Simulation summary

r2SCAN+rVV10 run on monoclinic Ba4C2N5 [C2/m] finished: crystallographic density D_x = 3.97 g cm⁻³, energy above the convex hull of competing phases = 152 meV atom⁻¹, E_coh = 5.13 eV atom⁻¹, total density of states (TDOS) at E_F = 0.18 per eV per atom
r2SCAN run on orthorhombic intermetallic Ta14NbSn [Cmmm] finished: crystallographic density D_x = 15.66 g cm⁻³, energy above the convex hull of competing phases = 43 meV atom⁻¹, E_coh = 7.58 eV atom⁻¹, total density of states (TDOS) at E_F = 1.12 per eV per atom
r2SCAN run on KYPt4 [F-43m] finished: crystallographic density D_x = 13.28 g cm⁻³, E_coh = 5.35 eV atom⁻¹, total density of states (TDOS) at E_F = 0.797 per eV per atom
r2SCAN+rVV10 run on cubic Al6Ba4O12Te [I-43m] finished: crystallographic density D_x = 3.89 g cm⁻³, energy above the convex hull of competing phases = 0 meV atom⁻¹, E_coh = 6.21 eV atom⁻¹
r2SCAN+rVV10 run on monoclinic calcium scandium indium telluride CaSc7In8Te16 [C2/m] finished: crystallographic density D_x = 5.69 g cm⁻³, energy above the convex hull of competing phases = 28 meV atom⁻¹, E_coh = 3.91 eV atom⁻¹, total density of states (TDOS) at E_F = 0.07 per eV per atom
r2SCAN run on monoclinic La17CmO24Cl6 [P2/m] finished: crystallographic density D_x = 5.71 g cm⁻³, energy above the convex hull of competing phases = 64 meV atom⁻¹, E_coh = 6.60 eV atom⁻¹
rev-vdW-DF2 run on Cs3Li2GeAsP2 [Cmcm] finished: crystallographic density D_x = 3.82 g cm⁻³, energy above the convex hull of competing phases = 46 meV atom⁻¹
r2SCAN+rVV10 run on ThSb3N [P21/m] finished: crystallographic density D_x = 7.75 g cm⁻³, energy above the convex hull of competing phases = 84 meV atom⁻¹, E_coh = 4.72 eV atom⁻¹, total density of states (TDOS) at E_F = 0.15 per eV per atom
r2SCAN+rVV10 run on Sr2BiScO6 [P21/c] finished: crystallographic density D_x = 6.36 g cm⁻³, energy above the convex hull of competing phases = -61 meV atom⁻¹, E_coh = 5.50 eV atom⁻¹
r2SCAN+rVV10 run on CsKIn2F6 [Cm] finished: crystallographic density D_x = 4.44 g cm⁻³, energy above the convex hull of competing phases = 54 meV atom⁻¹, E_coh = 4.00 eV atom⁻¹
r2SCAN run on trigonal calcium aluminum carbide CaAl2C2 [P-3m1] finished: crystallographic density D_x = 3.02 g cm⁻³, energy above the convex hull of competing phases = -87 meV atom⁻¹, E_coh = 5.26 eV atom⁻¹
PBEsol run on Na6Ba2SrTe6 [R-3] finished: crystallographic density D_x = 4.03 g cm⁻³